CuLaSb in P-6m2; DFT (r2SCAN); wavelength of the reflectance dip: 520 nm; dip reflectivity R_dip: 36 %
TlNi4Yb in F-43m; DFT (r2SCAN); wavelength of the reflectance dip: 420 nm; dip reflectivity R_dip: 39 %
C14 Al2Ca in P6_3/mmc; DFT (r2SCAN); wavelength of the reflectance dip: 600 nm; dip reflectivity R_dip: 56 %
Hf4C2Te in R-3m; DFT (r2SCAN); wavelength of the reflectance dip: 420 nm; dip reflectivity R_dip: 32 %